Simulation summary

## NiAl in Pm-3m, Ag migration by the vacancy mechanism, on Al's site, paired with a vacancy of Al
optB86b-vdW on r2SCAN geometries results
remark: the same calculation in r2SCAN missed its lab check
activation energy for diffusion with a frozen-in vacancy concentration: 1.91 eV

## tetragonal IrO2 (iridium oxide) in P4_2/mnm, Cu diffusing by the vacancy mechanism, on Ir's site, paired with a vacancy of Ir
optB86b-vdW on r2SCAN geometries results
remark: the same calculation in r2SCAN missed its lab check; a structure wasn't relaxed in its final electronic state
activation energy for diffusion with a frozen-in vacancy concentration: 4.34 eV

## cubic TiN (titanium nitride) in Fm-3m, Fe diffusing by the vacancy mechanism, on N's site, paired with a vacancy of N
r²SCAN results
remark: this method missed its lab check
activation energy for diffusion with a frozen-in vacancy concentration: 2.46 eV

## tetragonal Ta4N3 in I4/mmm, V_Ta-mediated Al_Ta diffusion, an ordered alloy
PBEsol on r2SCAN geometries results
remark: the same calculation in r2SCAN missed its lab check
activation energy for diffusion with a frozen-in vacancy concentration: 3.67 eV

## hexagonal WC (tungsten carbide) in P-6m2, Li diffusing by the vacancy mechanism, on W's site, paired with a vacancy of W
r²SCAN results
remark: this method missed its lab check
activation energy for diffusion with a frozen-in vacancy concentration: 2.32 eV

## cubic Al3Sc (scandium trialuminide) in Pm-3m, Cr diffusing by the vacancy mechanism, on Al's site, paired with a vacancy of Al
optB86b-vdW on r2SCAN geometries results
remark: the same calculation in r2SCAN missed its lab check
activation energy for diffusion with a frozen-in vacancy concentration: 1.28 eV

## hexagonal Ti5Si3 (pentatitanium trisilicide) in P6_3/mcm, Mo diffusing by the vacancy mechanism, on Ti's site, paired with a vacancy of Ti
PBEsol on r2SCAN geometries results
remark: the same calculation in r2SCAN missed its lab check; a lower path may be missing
activation energy for diffusion with a frozen-in vacancy concentration: 3.06 eV

## RuTi in Pm-3m, Co migration by the vacancy mechanism, on Ru's site, paired with a vacancy of Ru
optB86b-vdW on r2SCAN geometries results
remark: the same calculation in r2SCAN missed its lab check; an upper bound
activation energy for diffusion with a frozen-in vacancy concentration: 3.91 eV

## tetragonal Ti2CN in I4_1/amd, V_Ti-mediated Cu_Ti diffusion, an ordered alloy
optB86b-vdW on r2SCAN geometries results
remark: the same calculation in r2SCAN missed its lab check
activation energy for diffusion with a frozen-in vacancy concentration: 3.47 eV

## hexagonal TaSi2 (tantalum disilicide) in P6_222, Zn diffusing by the vacancy mechanism, on Si's site, paired with a vacancy of Si
PBEsol on r2SCAN geometries results
remark: the same calculation in r2SCAN missed its lab check
activation energy for diffusion with a frozen-in vacancy concentration: 0.87 eV

## orthorhombic Mo2C (dimolybdenum carbide) in Pbcn, W diffusing by the vacancy mechanism, on Mo's site, paired with a vacancy of Mo, axes a < c < b
optB86b-vdW on r2SCAN geometries results
remark: the same calculation in r2SCAN missed its lab check
activation energy for diffusion with a frozen-in vacancy concentration: 2.66 eV

## cubic ZrN (zirconium nitride) in Fm-3m, Pt diffusing by the vacancy mechanism, on N's site, paired with a vacancy of N
r²SCAN results
remark: this method missed its lab check
activation energy for diffusion with a frozen-in vacancy concentration: 3.39 eV